Simulation summary

formula  case  theory  remark  result
α-cristobalite SiO$_2$(101) with 4.9 single Si-OH groups per nm²  etch step (*O)3Si(OH) + H2O(g) → (*O)2Si(OH)2 + *OH (H2O breaking the Si-O back bond), surface area of 1.63 nm² per cell  HSE06-D3(BJ)//r2SCAN+rVV10  not checked against measurements  E$_{ads}$ of the reactant prior to reaction (more negative = stronger binding) -0.71 eV; reaction energy referenced to the separated reactants 0.38 eV; energy of reaction at the most stable site found, referenced to the separated reactants -0.05 eV
H-covered Si(110) surface, apart from the reacting sites  reaction Si2H6(g) → Si2H5* + H* (dissociative adsorption; Si2H5 goes to the Ge atom and H to the Si atom) at two bonded surface atoms (bare Si and bare Ge), A = 1.25 nm² per surface cell  HSE06-D3(BJ)//r2SCAN+rVV10 with a CCSD(T) cluster correction  not checked against measurements  adsorption energy before reaction, E(adsorbed) − E(separated) -0.47 eV; energy of reaction, from isolated reactants to product -2.24 eV
α-AlF3(01-12) with one added AlF3 unit  ligand transfer F* + SiBr4 → Br* + SiFBr3, which hands Br to the added Al atom (originally bonded to 5 F), 1.92 nm² cell  RPBE//r2SCAN+rVV10  not checked against measurements  E$_{ads}$ of the reactant prior to reaction (more negative = stronger binding) 0.33 eV; reaction energy from the separated reactants to the adsorbed products, before desorption 0.50 eV; E$_{rxn}$ for the most stable form of the surface found, isolated reactants to isolated products -0.12 eV
otherwise H-passivated Si(001)-2×1 surface  reaction SiH3Cl(g) → SiH2Cl* + H* (dissociative adsorption) at the two atoms of one dimer (bare Si and bare Si), A = 2.36 nm² per surface cell  RPBE//r2SCAN+rVV10  not checked against measurements  adsorption energy before reaction, E(adsorbed) − E(separated) 0.01 eV; energy of reaction, from isolated reactants to product -1.78 eV
NH$_2$/NH-terminated β-Si$_3$N$_4$(0001) (6.0 NH$_2$/nm², 6.0 NH/nm²)  etch step (*N)2(*NH)SiF + H2O(g) → (*N)2SiF(OH)···*NH2 (H2O adding across the Si-N back bond (to *NH); biaxially strained by -4%), simulation cell of 1.38 nm²  HSE06-D3(BJ)//r2SCAN+rVV10  not checked against measurements  E$_{ads}$ = E(surface + reactant) − E(surface) − E(reactant) -0.43 eV; ΔE$_{rxn}$ from isolated reactants to product 0.77 eV